DFT results

At the CCSD(T)//ωB97X-D3(BJ) level, gaseous PdCl2 (name: palladium dichloride) (remark: not checked against measurements) shows a vertical ionization energy of 10.60 eV, an adiabatic ionization energy of 10.57 eV, a vertical electron affinity of 4.04 eV, an adiabatic electron affinity of 4.17 eV and an anion vertical detachment energy of 4.45 eV.

According to B2GP-PLYP-D3(BJ)//ωB97X-D3(BJ), gaseous P(SiH3) (name: (silyl)phosphorus) (remark: the singlet is spin-contaminated, so the true gap is probably about twice this) has an electronic energy of the singlet relative to the triplet of 0.35 eV.

According to r2SCAN+rVV10, the reaction O-H* + MoCl5 → O-MoCl4* + HCl at a full inhibitor layer of bis(dimethylamino)dimethylsilane (bound by SiMe2(NMe2)2 + H* → SiC4H12N* + C2H7N; 2.3 per nm²), less one molecule per cell, on hydroxylated monoclinic ZrO<sub>2</sub> (-111) surface with a bridging OH density of 4.5 nm⁻² (1.33 nm² supercell) has a Bader charge of the reacting O atom at the transition state of -1.00 e, a Bader charge of the reacting H atom at the transition state of 0.51 e, a Bader charge of the reacting Mo atom at the transition state of 2.23 e and a Bader charge of the reacting Cl atom at the transition state of -0.52 e.

According to ωB97M-V//ωB97X-D3(BJ), gaseous RhF6 has a ground-state spin multiplicity of 4.

At the r2SCAN level, the N<sub>i</sub>-H<sub>i</sub> associate in 4H-SiC (4H polytype, charge 0, Cs symmetry, local vibrational mode: the 8th highest of 8, mostly of atoms other than the defect's H and N, in a phonon gap) shows a share of the mode's kinetic energy (on a Si 1.69 Å from the defect's N, the higher in share of 2 such) of 0.16, a share of the mode's kinetic energy (on a C 1.09 Å from the defect's H) of 0.11, a share of the mode's kinetic energy (on a Si 1.69 Å from the defect's N, the lower in share of 2 such) of 0.07, a share of the mode's kinetic energy (on a nearby Si, the higher in share of 2 such) of 0.07, a share of the mode's kinetic energy (on a nearby Si, the lower in share of 2 such) of 0.07 and a share of the mode's kinetic energy (on a nearby C) of 0.02.

At the RPBE level, Al at a Σ = 13 (31-40)[0001] symmetric tilt GB in hexagonal close-packed Ru (one segregated atom for every 0.83 nm² of boundary) (remark: the same calculation in r2SCAN missed its lab check) shows a segregation energy from a substitutional site in bulk Ru (negative if bound) (most stable site) of -0.69 eV.

According to PBE0-D3(BJ)//ωB97X-D3(BJ), the gas-phase ion-pair formation e⁻ + SbCl2Br → SbClBr⁺ + Cl⁻ + e⁻ (remark: not checked against measurements) has a thermochemical threshold energy at 0 K of 8.01 eV.

According to r2SCAN-D4//ωB97X-D3(BJ), the gas-phase dissociative electron attachment e⁻ + ZrMe4 → ZrMe3 + CH3⁻ (remark: not checked against measurements) has a thermochemical threshold energy at 0 K of 3.12 eV.

At the r2SCAN level, an O atom (neighbours Ga at 1.86 Å (which has 3 O), In at 2.10 Å (5 O), In at 2.32 Å (5 O), In at 2.54 Å (6 O); 2.24 Å from the defect) at an O vacancy (charge +1; the missing O was bonded to 2 In and 1 Ga; nearest metals Ga at 1.7 Å, In at 2.0 Å, In at 2.1 Å, In at 3.1 Å and Ga at 3.2 Å) in non-crystalline In–Ga–Zn oxide with [In]:[Ga]:[Zn] = 4:2:3 (remark: a learned potential made the glass; this form is never the stable one in HSE06) shows a net s spin on the atom (in its PAW sphere) of 0.008 electrons and a net p spin on the atom (in its PAW sphere) of 0.045 electrons.

According to r2SCAN+rVV10 on rev-vdW-DF2 geometries, an ordered monolayer of the silanetriol C11H26O4Si (O-H* + R-Si(OH)3 → O-Si(OH)2R* + H2O, R = 11-hydroxyundecyl) on α-quartz SiO<sub>2</sub>(0001) surface with a geminal silanol density of 9.7 nm⁻² (molecules packed at 3.25 per nm², 2 to a cell) (remark: this kind of calculation missed its lab check; such changes were mostly too negative; the silanes aren't cross-linked; includes a rearrangement of the surface) has a change in work function on coating (the step in the vacuum level, with no band bending) of -0.46 eV.

At the PBEsol on r2SCAN+rVV10 geometries level, Sc-doped anatase TiO<sub>2</sub> with 4 Sc substituting for Ti and 2 oxygen vacancies per 8 formula units (most stable of the configurations tested, unstressed C2/m structure, axes as in ideal anatase with a ≤ b) (remark: not checked against measurements; the anatase cell is partly reconstructed) shows a mean Born effective charge of Sc along a of 4.09 e, a mean Born effective charge of Sc along b of 4.00 e, a mean Born effective charge of Sc along c of 4.11 e, a mean Born effective charge of Ti along a of 4.34 e, a mean Born effective charge of Ti along b of 4.91 e and a mean Born effective charge of Ti along c of 5.33 e.

At the optB88-vdW//rev-vdW-DF2 level, the CH<sub>3</sub>NHCHCH<sub>2</sub> adsorbate on Co(0001) (remark: the same calculation in rev-vdW-DF2 missed its lab check) shows an adsorption energy (negative if bound) of -1.41 eV and a formation energy (against CH4(g), NH3(g) and H2(g)) of 2.16 eV.

According to rev-vdW-DF2, F adsorbed on Mo(110) (fluorine coverage of 1.8 nm⁻², most stable position) has a largest displacement of a host atom of 0.09 Å and a strain energy of the host lattice of 0.11 eV.

According to r2SCAN+rVV10, the reaction Si-N + H2 → Si-H + H-N of one molecule with one Si-N bond in amorphous SiBCN with 8 at.% H (Si<sub>28</sub>B<sub>24</sub>N<sub>54</sub>C<sub>8</sub>H<sub>10</sub> model) (at one 1.74 Å bond picked as typical, with the attacked Si bonded to 4 N, and the leaving N to 1 B and 2 Si at angles of 116° and 121° to the bond, before the molecule comes) (remark: the glass is a bond-switching model) has a Bader charge of the attacked Si of 3.10 e and a Bader charge of the leaving N of -2.31 e.

According to ωB97M-V/SMD//B3LYP-D4, the cleavage of the B–N bond by H<sub>3</sub>PO<sub>4</sub> in water for the B(OH)<sub>2</sub>-NHSiH<sub>3</sub> cluster model of SiBN (with 3 extra explicit water molecules and 1 M etchant, via an associative route) (remark: this method missed its lab check) has a gas-phase electronic part of the Gibbs energy barrier at 25 °C of -89.2 kJ/mol, a continuum solvation part of the Gibbs energy barrier at 25 °C of 75.8 kJ/mol, a zero-point part of the Gibbs energy barrier at 25 °C of 10.8 kJ/mol, a thermal enthalpy part of the Gibbs energy barrier at 25 °C of -2.0 kJ/mol and an entropic (-TΔS) part of the Gibbs energy barrier at 25 °C of 56.4 kJ/mol.

At the PBE0-D3(BJ)//ωB97X-D3(BJ) level, gaseous WCp⁺ (quintet, cation of: (cyclopentadienyl)tungsten) (remark: a ground state's spin is unsure; the ion may have a lower form) shows an electronic energy of the triplet relative to the quintet of 0.09 eV.